Relaxed structures from a DFT study of the gas-phase protolysis MoH2(EtCp)2 + CH3OH → MoH2(CH3O)(EtCp) + EtCpH; EtCpH: 1-ethylcyclopentadiene

They can include metastable forms and fragments. Learned potentials proposed many of the starting structures.

A free molecule (8 C, 14 H, 1 Mo and 1 O atoms, singlet), relaxed in ωB97X-D3(BJ):
24
pbc="F F F"
Mo 1.044 0.259 0.051
C -2.818 -0.797 0.712
H -3.573 -1.588 0.84
H -3.32 0.168 0.886
H -2.044 -0.922 1.484
C -2.198 -0.862 -0.681
H -2.979 -0.7 -1.446
H -1.786 -1.866 -0.866
C -1.109 0.149 -0.925
C -0.048 0.009 -1.876
H 0.097 -0.852 -2.527
C 0.726 1.222 -1.869
H 1.565 1.456 -2.525
C 0.162 2.084 -0.866
H 0.495 3.088 -0.605
C -0.97 1.412 -0.312
H -1.6 1.8 0.485
C 3.581 -0.788 1.651
H 4.6 -0.702 1.241
H 3.355 -1.852 1.828
H 3.533 -0.246 2.61
O 2.66 -0.244 0.744
H 0.209 -1.111 0.5
H 0.419 0.882 1.467

The reactants' complex (15 C, 24 H, 1 Mo and 1 O atoms, singlet), relaxed in ωB97X-D3(BJ):
41
pbc="F F F"
Mo 0.378 -0.219 -0.577
C -3.538 -1.061 -0.804
H -4.555 -0.996 -0.389
H -2.888 -1.548 -0.062
H -3.586 -1.709 -1.694
C -3.006 0.327 -1.151
H -3.052 0.983 -0.268
H -3.654 0.789 -1.917
C -1.597 0.344 -1.684
C -0.926 -0.711 -2.368
H -1.33 -1.701 -2.564
C 0.348 -0.209 -2.802
H 1.077 -0.761 -3.392
C 0.477 1.151 -2.373
H 1.3 1.833 -2.578
C -0.729 1.473 -1.68
H -0.959 2.435 -1.226
C -0.298 -0.847 3.332
H -0.945 -1.215 4.143
H -0.839 -0.063 2.78
H 0.586 -0.387 3.799
C 0.093 -1.988 2.396
H 0.654 -2.753 2.962
H -0.808 -2.487 2.008
C 0.95 -1.575 1.227
C 1.86 -0.482 1.18
H 1.997 0.26 1.963
C 2.565 -0.504 -0.06
H 3.353 0.185 -0.356
C 2.08 -1.638 -0.788
H 2.439 -1.968 -1.761
C 1.073 -2.291 -0.003
H 0.537 -3.205 -0.256
H -0.932 -0.429 0.429
H 0.308 1.134 0.411
C 1.93 3.577 0.915
H 2.022 3.021 1.868
H 2.555 4.48 0.985
H 0.876 3.894 0.806
O 2.38 2.822 -0.192
H 1.805 2.037 -0.26
